First-principles data

According to HSE06, In7Te [Fm-3m, No. 225] (+1.6% uniaxial strain along [111]) (remark: doubtful) has a DOS within ~0.2 eV of E_F of 0.395 states/eV per atom.